Computed values

Task: estimate the r2SCAN result for a neutral F interstitial defect (Fᵢ) in rhombohedral ordered Cd₀.₅Hg₀.₅S [R3m, No. 160] (28-atom cell).
Answer: maximum host-atom displacement 0.218 Å

Task: estimate the PBEsol result for a neutral Co interstitial in CoNi3Si8 [Pm-3m] (24-atom cell).
Answer: maximum host-atom displacement 2.647 Å

Task: estimate the PBE result for a neutral H interstitial defect (Hᵢ) in orthorhombic ordered Zr₀.₇₅Ti₀.₂₅N [Pmmm, No. 47] (32-atom cell).
Answer: maximum host-atom displacement 0.141 Å

Task: estimate the PBEsol result for a neutral B interstitial defect (Bᵢ) in tetragonal ordered Ti₀.₅Zr₀.₅N [P4/mmm, No. 123] (32-atom cell).
Answer: maximum host-atom displacement 0.587 Å

Q: What does PBE+D3(BJ) give for a neutral S interstitial (Sᵢ) in trigonal MoWS₃Te [P3m1, No. 156] (36-atom cell) (remark: doubtful: the cells may differ in a second way, such as a distortion that only some of them made, so their differences needn't come from the stated change)?
A: The maximum host-atom displacement is 1.440 Å.

Q: What does r2SCAN give for a neutral Si interstitial in GeSi9C4 [Cm] (42-atom cell)?
A: The maximum host-atom displacement is 1.221 Å.

Task: estimate the PBEsol result for a neutral H interstitial defect (Hᵢ) in orthorhombic Al₄Bi₂O₉ [Pbam, No. 55] (30-atom cell).
Answer: maximum host-atom displacement 0.275 Å

Q: What does PBE give for a neutral Li interstitial in ilmenite-type LiTaO3 [R-3] (40-atom cell)?
A: The maximum host-atom displacement is 1.977 Å.